## barium zincate [P3121]
HSE06 with spin-orbit coupling results
calculated VBM–CBM gap: 3.93 eV

## diopside (calcium magnesium metasilicate) [C2/c]
HSE06 results
calculated VBM–CBM gap: 6.96 eV